Simulation summary

Calculations on substitutional F at the O site in a-InGaZnO with In:Ga:Zn = 1:2:1 (on a threefold O site with Ga neighbors at 1.82, 1.85 and 2.09 Å in the pristine host, Fermi energy at the conduction band edge, with respect to ½F2 and ½O2) with r2SCAN (remark: a learned potential made the glass; not checked against measurements; one site in one model; the ion has left its site, so it's more like an interstitial near a neutral vacancy) yield a defect formation energy, q = -1 of 0.06 eV.